First-principles data

Calculations on V_F^{0} (6-fold site) in MoCs2F5 in P4/mmm (32-atom simulation cell) with TM (remark: doubtful) yield a computed largest energy gap near the Fermi level of 0.905 eV and a computed energy gap between occupied and unoccupied states of 0.569 eV.
With r²SCAN+D3(BJ)-ATM, we obtain for VMgO3 in Cmcm a max. atomic spin moment m_s of 0.788 μ_B.
Calculations on Sc substituting for Ba in LiBaP in P-6m2 (1 in 8) with GGA-PBEsol (remark: doubtful: the moment doesn't fit the electron count, so bands are partly filled on this k-mesh) yield a net μ_spin per cell of 0.778 μ_B and a max. atomic spin moment m_s of 0.271 μ_B.
Calculations on Ca_Cu^{0} in Cu2Pt3Ca in P6/mmm (36-atom simulation cell) with HSE yield a density of states N(E) averaged over approximately E_F ± 0.4 eV of 0.275 states/eV per atom.
With r²SCAN+SOC, we obtain for Zr5C3Sn2 in P-1 a density of states N(E) averaged over approximately E_F ± 0.4 eV of 0.288 states/eV per atom.
With GGA-PBEsol, we obtain for a sheet of Hf3Zr2S4Se6 an E_vac − E_CBM of 5.19 eV.
Calculations on Y substituting for Mg in MgMoN2 in P63/mmc (1 in 8) with MS0 yield a computed energy gap between occupied and unoccupied states of 0.000 eV.
Calculations on In_Al in Al4GaRhSc in P4/mmm (substituted fraction x = 1/16) with r²SCAN yield a substitution energy of 0.66 eV.